Task: estimate the HSE06 result for the (100) face of Sc₅GeTe₅ (space group C2/m) (6.0 Å thick film) (remark: doubtful: it includes the strain energy of another functional's geometry).
Answer: surface formation energy 1.02 J/m²

Task: estimate the GW (G₀W₀@r²SCAN) result for Ca₂H₃Br (space group P3̄m1).
Answer: computed E_g (direct) 3.835 eV

Task: estimate the MS1 result for a V_Pd⁰ center (12-fold site) in TaPd₅Al (space group P4/mmm) (28-atom supercell, referenced to the pure elements) (remark: doubtful: it includes the strain energy of another functional's geometry).
Answer: formation enthalpy 2.31 eV

Q: What does PBEsol give for the (100) face of MgCd₄S₅ (space group I4̄m2) (8.2 Å thick film)?
A: The electron affinity (EA) is 4.20 eV.